Calculations on an O atom (bonded to C) of intact adsorbed CO2 on aminated monoclinic HfO2(001) with 3.8 × 10¹⁴ cm⁻² bridging NH2 and 3.8 × 10¹⁴ cm⁻² bridging OH (adsorbed at an areal density of 0.95/nm²) with HSE06 ΔSCF on r²SCAN+rVV10 geometries (remark: its lab check passed, but had no case like this; the surface is metastable, as it has a lower form; at best metastable, as a reacted form is lower) yield a core-level O 1s binding energy (from the vacuum level of the adsorbate-free surface, calibrated to one measured line) of 535.66 eV and a core-level O 1s binding-energy shift (relative to the substrate's own line) of 0.96 eV.
With rev-vdW-DF2//r²SCAN+rVV10, we obtain for the reaction O-SiI3* + NH3 → O-SiI2(NH2)* + HI (co-reactant's ligand exchange; following O-H* + SiI4 → O-SiI3* + HI; the grafted Si is bonded to one O of the surface) on OH-terminated α-cristobalite SiO2(101) with 4.9 OH nm⁻² as single silanols (periodic cell with a 1.63 nm² cross section) (remark: r2SCAN+rVV10 missed its lab check on barriers) an activation barrier (from the adsorbed state) of 0.67 eV, a transition-state energy (relative to the separated reactants) of -0.04 eV, a reverse barrier (from an intermediate) of 0.59 eV and an overall barrier (largest rise from any state to a later one, desorption included) of 0.68 eV.